Simulation summary

At the r2SCAN with HSE06 band edges level, B-site Sn (Sn_B) in zinc-blende boron phosphide (No. 216) (under the most favourable growth conditions for the dopant, Δμ_Sn = 0 eV and Δμ_B = -0.86 eV relative to the elemental phases) (remark: not converged with the cell's size; not checked against measurements) shows a formation energy in the +1 charge state with the Fermi level at the valence band maximum of 3.14 eV and a formation energy (EF = Eg/2) of 4.12 eV.
According to r2SCAN with HSE06 band edges, Ga-site Mn (Mn_Ga) in alpha-gallium oxide (No. 167) (under the most favourable growth conditions for the dopant, Δμ_Mn = -2.46 eV and Δμ_Ga = -2.29 eV relative to the elemental phases) (remark: not checked against measurements) has a formation energy in the +3 charge state with the Fermi level at the valence band maximum of -3.17 eV, a formation energy in the +1 charge state with the Fermi level at the valence band maximum of -2.64 eV, a formation energy in the 0 charge state with the Fermi level at the valence band maximum of 0.40 eV, a formation energy in the -1 charge state with the Fermi level at the valence band maximum of 4.14 eV and a formation energy (EF = Eg/2) of -0.32 eV.
According to r2SCAN+rVV10 with HSE06 band edges, In-site Sn (Sn_In) in zinc-blende indium arsenide (No. 216) (under the most favourable growth conditions for the dopant, Δμ_Sn = -0.18 eV and Δμ_In = -0.72 eV relative to the elemental phases) (remark: not checked against measurements) has a formation energy in the +1 charge state with the Fermi level at the valence band maximum of -0.52 eV and a formation energy (EF = Eg/2) of -0.31 eV.
According to r2SCAN with HSE06 band edges, interstitial Ru in HfSiO4 (I41/amd) (in the growth that favours it most, with chemical potentials relative to the elements of 0 eV for Ru) (remark: a lower state may be missing; the defect may not keep this charge in a larger cell; an unsure finite-size correction; not checked against measurements) has a formation energy in the +6 charge state with the Fermi level at the valence band maximum of -2.60 eV and a formation energy in the +5 charge state with the Fermi level at the valence band maximum of -3.45 eV.
According to HSE06, Zr-site W (W_Zr) in HZO (No. 4) (ordered alloy, chemical potentials referenced to the elemental phases) (remark: a hybrid suits this metal reservoir poorly; not checked against measurements) has a formation energy in the -3 charge state with the Fermi level at the valence band maximum of 21.08 eV and a formation energy in the -4 charge state with the Fermi level at the valence band maximum of 26.57 eV.
According to r2SCAN+rVV10 with HSE06 band edges, Pd on Mo's site in 2H-MoS2 (P63/mmc) (in the growth that favours it most, with chemical potentials relative to the elements of -0.85 eV for Pd and -2.79 eV for Mo) (remark: not checked against measurements) has a formation energy in the +1 charge state with the Fermi level at the valence band maximum of 3.09 eV and a formation energy in the 0 charge state with the Fermi level at the valence band maximum of 3.23 eV.
At the HSE06 level, Zr-site Ir (Ir_Zr) in t-zirconia (Δμi = 0 for all elements, relative to the elemental phases) (remark: an unsure finite-size correction; a hybrid suits this metal reservoir poorly; not checked against measurements) shows a formation energy in the +7 charge state with the Fermi level at the valence band maximum of -0.05 eV.
At the r2SCAN with HSE06 band edges level, H on O's site in cubic Sc2O3 (Ia-3) (in the growth that favours it most, with chemical potentials relative to the elements of -1.12 eV for H and -6.43 eV for O) (remark: not checked against measurements) shows a formation energy in the +1 charge state with the Fermi level at the valence band maximum of -3.97 eV, a formation energy in the 0 charge state with the Fermi level at the valence band maximum of 0.94 eV, a formation energy in the -1 charge state with the Fermi level at the valence band maximum of 6.15 eV and a formation energy (EF = Eg/2) of -1.12 eV.
At the r2SCAN+rVV10 with HSE06 band edges level, interstitial Fe in zinc-blende InP (F-43m) (in the growth that favours it most, with chemical potentials relative to the elements of -0.25 eV for Fe) (remark: a lower state may be missing; not checked against measurements) shows a formation energy in the +3 charge state with the Fermi level at the valence band maximum of 0.86 eV, a formation energy in the +2 charge state with the Fermi level at the valence band maximum of 0.84 eV, a formation energy in the +1 charge state with the Fermi level at the valence band maximum of 1.40 eV and a formation energy (EF = Eg/2) of 2.10 eV.
According to r2SCAN+rVV10 with HSE06 band edges + a hydrogenic model with r2SCAN's band mass, La on Ge's site in α-GeTe (R3m) (in the growth that favours it most, with chemical potentials relative to the elements of -4.73 eV for La and 0 eV for Ge) (remark: not checked against measurements) has a formation energy in the 0 charge state with the Fermi level at the valence band maximum of 2.01 eV.
At the HSE06 level, interstitial C in h-BN (P63/mmc) (with the pure elements as reservoirs) (remark: a lower state may be missing; not checked against measurements) shows a formation energy in the -2 charge state with the Fermi level at the valence band maximum of 13.39 eV.
According to r2SCAN with HSE06 band edges, O-site As (As_O) in rutile tin dioxide (under the most favourable growth conditions for the dopant, Δμ_As = -0.01 eV and Δμ_O = -2.73 eV relative to the elemental phases) (remark: an unsure finite-size correction; not checked against measurements) has a formation energy in the +4 charge state with the Fermi level at the valence band maximum of -4.08 eV and a formation energy in the +3 charge state with the Fermi level at the valence band maximum of -2.72 eV.
According to r2SCAN+rVV10 with HSE06 band edges, W-site As (As_W) in 2H-tungsten disulfide (No. 194) (under the most favourable growth conditions for the dopant, Δμ_As = -0.43 eV and Δμ_W = -2.74 eV relative to the elemental phases) (remark: not checked against measurements) has a formation energy in the +1 charge state with the Fermi level at the valence band maximum of 3.35 eV, a formation energy in the 0 charge state with the Fermi level at the valence band maximum of 3.28 eV, a formation energy in the -1 charge state with the Fermi level at the valence band maximum of 3.70 eV and a formation energy (EF = Eg/2) of 2.91 eV.
At the r2SCAN with HSE06 band edges + a polaron self-interaction correction level, Mg-site Na (Na_Mg) in B1 magnesium oxide (under the most favourable growth conditions for the dopant, Δμ_Na = -1.48 eV and Δμ_Mg = -4.85 eV relative to the elemental phases) (remark: not checked against measurements) shows a formation energy in the 0 charge state with the Fermi level at the valence band maximum of 1.44 eV.
According to r2SCAN with HSE06 band edges, interstitial H in FeSi-type RuSi (P213) (in the growth that favours it most, with chemical potentials relative to the elements of -0.71 eV for H) (remark: an unsure finite-size correction; not checked against measurements) has a formation energy in the +1 charge state with the Fermi level at the valence band maximum of 1.08 eV and a formation energy (EF = Eg/2) of 1.45 eV.
At the r2SCAN with HSE06 band edges level, Al-site Sc (Sc_Al) in alpha-alumina (under the most favourable growth conditions for the dopant, Δμ_Sc = -1.53 eV and Δμ_Al = -0.14 eV relative to the elemental phases) (remark: not checked against measurements) shows a formation energy in the 0 charge state with the Fermi level at the valence band maximum of 1.05 eV, a formation energy in the -1 charge state with the Fermi level at the valence band maximum of 8.83 eV, a formation energy in the -2 charge state with the Fermi level at the valence band maximum of 17.20 eV, a formation energy in the -3 charge state with the Fermi level at the valence band maximum of 26.05 eV and a formation energy (EF = Eg/2) of 1.05 eV.
According to r2SCAN with HSE06 band edges + a polaron self-interaction correction, the Cu interstitial (Cu_i) in zircon-type ZrSiO4 (optimal growth conditions for doping, Cu at 0 eV on a chemical-potential scale where the pure element is 0) (remark: a lower state may be missing; not checked against measurements) has a formation energy in the 0 charge state with the Fermi level at the valence band maximum of 4.95 eV.
According to r2SCAN with HSE06 band edges, B-site In (In_B) in cubic boron arsenide (No. 216) (under the most favourable growth conditions for the dopant, Δμ_In = -0.78 eV and Δμ_B = -0.24 eV relative to the elemental phases) (remark: not converged with the cell's size; not checked against measurements) has a formation energy in the 0 charge state with the Fermi level at the valence band maximum of 3.58 eV and a formation energy (EF = Eg/2) of 3.58 eV.
At the r2SCAN with HSE06 band edges level, N on O's site in alpha-TeO2 (P41212) (in the growth that favours it most, with chemical potentials relative to the elements of -1.03 eV for N and -1.58 eV for O) (remark: an unsure finite-size correction; not checked against measurements) shows a formation energy in the +5 charge state with the Fermi level at the valence band maximum of -2.72 eV.
According to r2SCAN with HSE06 band edges, Se-site As (As_Se) in Zn4SeS3 (No. 215) (ordered phase of the alloy, optimal growth conditions for incorporation, chemical potentials of -0.22 eV (As) and -1.48 eV (Se) relative to their elemental references) (remark: not checked against measurements) has a formation energy in the +3 charge state with the Fermi level at the valence band maximum of 1.36 eV, a formation energy in the +2 charge state with the Fermi level at the valence band maximum of 0.99 eV, a formation energy in the +1 charge state with the Fermi level at the valence band maximum of 0.82 eV, a formation energy in the -1 charge state with the Fermi level at the valence band maximum of 2.19 eV and a formation energy (EF = Eg/2) of 0.67 eV.
According to r2SCAN+rVV10 with HSE06 band edges, Mg on Cd's site in wurtzite CdSe (P63mc) (in the growth that favours it most, with chemical potentials relative to the elements of -1.49 eV for Mg and 0 eV for Cd) (remark: not checked against measurements) has a formation energy in the 0 charge state with the Fermi level at the valence band maximum of 0.06 eV and a formation energy (EF = Eg/2) of 0.06 eV.
According to r2SCAN with HSE06 band edges, the Li interstitial (Li_i) in alpha-germanium (optimal growth conditions for doping, Li at -0.6 eV on a chemical-potential scale where the pure element is 0) (remark: an unsure finite-size correction; a lower state may be missing; not checked against measurements) has a formation energy in the +1 charge state with the Fermi level at the valence band maximum of 0.25 eV and a formation energy (EF = Eg/2) of 0.63 eV.
At the r2SCAN with HSE06 band edges level, Ta-site As (As_Ta) in ferroelectric lithium tantalate (No. 161) (under the most favourable growth conditions for the dopant, Δμ_As = -0.26 eV and Δμ_Ta = -6.03 eV relative to the elemental phases) (remark: not checked against measurements) shows a formation energy in the 0 charge state with the Fermi level at the valence band maximum of 1.28 eV, a formation energy in the -1 charge state with the Fermi level at the valence band maximum of 5.43 eV, a formation energy in the -2 charge state with the Fermi level at the valence band maximum of 8.82 eV and a formation energy (EF = Eg/2) of 1.28 eV.
At the r2SCAN with HSE06 band edges level, Si-site Pt (Pt_Si) in beta-silicon nitride (under the most favourable growth conditions for the dopant, Δμ_Pt = -0.35 eV and Δμ_Si = -1.6 eV relative to the elemental phases) (remark: an unsure finite-size correction; not checked against measurements) shows a formation energy in the -3 charge state with the Fermi level at the valence band maximum of 17.01 eV and a formation energy in the -4 charge state with the Fermi level at the valence band maximum of 21.39 eV.